Crystal & Method & Remark & log10 of the rate constant for desorption in s⁻¹ at 200 °C & log10 of the rate constant for desorption in s⁻¹ at 300 °C & log10 of the rate constant for desorption in s⁻¹ at 400 °C \\
\hline
MoOI$_{2}$ surface species on a Mo$_{5}$Si$_{3}$(110) slab with silicon termination & detailed balance with unit sticking on rev-vdW-DF2 & this method missed its lab check on binding energies & -31.0 & -22.2 & -16.0 \\